## clean RuAl(110) surface, surface Ru atom (bonded to 6 Al and 4 Ru, and to C of the adsorbate; 0.1 Å above the adsorbate-free surface's top heavy atom; one of 2 alike) beside reacted Cr(CO)6 (split into C5CrO5 (on Al and Ru) and CO (on Al and Ru)), coverage 1.00 per nm²
RPBE ΔSCF on r2SCAN+rVV10 geometries results
remark: its lab check passed, but had no case like this; other products may be lower
core-level Ru 3d5/2 binding-energy shift (relative to the substrate's own line): 0.03 eV